Calculated properties

Si in C2/m, (001) surface, 14.1 Å film, hydrogen-capped | DFT (PBE) | electron affinity: 3.84 eV
Pb2SnSeTe2 in P-3m1, (10-10) surface, 7.8 Å film | DFT-LDA | electron affinity: 4.48 eV
(0001)-oriented α-quartz BeF₂ surface, thickness t = 7.0 Å | r2SCAN meta-GGA | electron affinity: 2.15 eV
zinc-blende InSb in F-43m, (110) surface, 11.5 Å film | HSE06 hybrid DFT | electron affinity: 3.69 eV; vs observed: electron affinity 4.59 eV (single crystal, (110) face, photoelectric threshold minus gap)
rutile GeO2 in P42/mnm, (110) surface, 15.7 Å film | HSE06@PBE | electron affinity: 6.01 eV
rhombohedral SbAsI₆ in R3, 2D sheet, 2L | PBE0@PBE (remark: doubtful) | electron affinity: 3.39 eV
(110)-oriented zinc-blende HgSe surface, thickness t = 13.0 Å | SCAN | electron affinity: 5.06 eV
(112̄0)-oriented rhombohedral ZnZrO₃ surface in R3c, thickness t = 5.3 Å | DFT (PBEsol) | electron affinity: 3.68 eV
(112̄0)-oriented rhombohedral MgPbSeTe surface in R3m, thickness t = 8.5 Å | r2SCAN meta-GGA | electron affinity: 3.36 eV
HfTiSe4 in P21/m, (010) surface, 7.7 Å film | RPBE | electron affinity: 5.02 eV
trigonal WSSe in P3̄m1, 2D sheet, 1 layer thick | r²SCAN+D3(BJ) (remark: doubtful) | electron affinity: 4.12 eV
(100)-oriented orthorhombic Cs₂Se₃ surface in Cmc2₁, thickness t = 16.2 Å | PW91 | electron affinity: 3.58 eV